formula & symmetry & case & theory & remark & result \\
\hline
α-cristobalite SiO2(101) with 4.9 single silanols per nm² & - & reaction O-Hf(NEtMe)3* + H2Se → O-Hf(NEtMe)2(SeH)* + HNEtMe (co-reactant's ligand exchange; following O-H* + Hf(NEtMe)4 → O-Hf(NEtMe)3* + HNEtMe; the grafted Hf is bonded to one O and one OH of the surface), 1.63 nm² cell & transition-state theory on rev-vdW-DF2//r2SCAN+rVV10 & r2SCAN+rVV10 missed its lab check on barriers; a lower path may exist & log10 of the reaction rate per free site in s⁻¹ from the gas at 1 Torr and 100 °C -1.0; log10 of the reaction rate per free site in s⁻¹ from the gas at 1 Torr and 200 °C -0.4; log10 of the reaction rate per free site in s⁻¹ from the gas at 1 Torr and 300 °C 0.1; log10 of the reaction rate per free site in s⁻¹ from the gas at 1 Torr and 400 °C 0.4; log10 of the surface reaction rate constant in s⁻¹, starting from the adsorbed state, at 100 °C 4.5; log10 of the surface reaction rate constant in s⁻¹, starting from the adsorbed state, at 200 °C 6.1 \\
RuAl & Pm$\bar{3}$m, no. 221 & isolated 1.05 nm thick (110) slab, 5-atomic-layer slab, ordered O adsorption on the top side at a coverage of 7.9 × 10¹⁴ atoms/cm², conduction along [1$\bar{1}$0] at 300 K & DFT-r2SCAN & not checked against measurements; magnetic here, unlike the bulk, perhaps spuriously; functionals differ widely on its moments & ballistic conductance per unit width at E − E$_{F}$ = -0.2 eV 10.9 G₀/nm; ballistic conductance per unit width at E − E$_{F}$ = -0.1 eV 10.6 G₀/nm; ballistic conductance per unit width at E − E$_{F}$ = +0.1 eV 8.80 G₀/nm; ballistic conductance per unit width at E − E$_{F}$ = +0.2 eV 8.11 G₀/nm \\